Computed values

Q: What does TASK give for Al on In's site near the interface of amorphous HfO2 on amorphous In3GaZn2O8 (6.9 Å into the amorphous In3GaZn2O8 from interface 1) (remark: one site in one model; shallow levels aren't counted; includes a wider rearrangement of the stack)?
A: The stable charge state q for any EF in the a-In3GaZn2O8 gap is 0.00 e.

Q: What does PBEsol give for a 4-atom W cluster on bare wurtzite ZnO(10-10) (lowest form found, unreacted with the surface) (remark: the same calculation in r2SCAN+rVV10 missed its lab check; rests on an intact structure that is metastable against reacting with the surface)?
A: The island binding energy per atom with respect to well-separated adatoms (> 0 if bound) is 3.23 eV, the adatom detachment energy (one atom, final state an isolated adatom) is 4.46 eV, the energy per atom relative to the bulk metal is 3.05 eV, the Eb = (E_slab + n E_atom − E_cluster/slab)/n is 6.10 eV and the E_2 + E_2 − EN (adsorbed clusters, N the total number of atoms) is 3.95 eV.

Q: What does r2SCAN+rVV10 give for the reaction [C5H7O2]* + MoO2Cl2 → Cl* + [C5H7O2]MoO2Cl* at a full inhibitor layer of acetylacetone (enol) (bound by Hacac + OH* → C5H7O2* + H2O; 3.0 per nm²), less one molecule per cell, on hydroxylated ZrO2(-111) in the monoclinic phase, with 4.5 bridging OH/nm² (surface cell area 1.33 nm²) (remark: the reference layer relaxed to a lower form)?
A: The Bader charge on the reacting Zr atom in the transition state is 2.67 e, the Bader charge on the reacting O atom in the transition state is -1.24 e, the Bader charge on the reacting Mo atom in the transition state is 2.59 e and the Bader charge on the reacting Cl atom in the transition state is -0.71 e.

Task: estimate the PBE0-D3(BJ)//ωB97X-D3(BJ) result for the gas-phase dissociative electron attachment e⁻ + YHCl2 → YHCl⁻ + Cl (remark: not checked against measurements).
Answer: thermochemical threshold Eth(0 K) 4.25 eV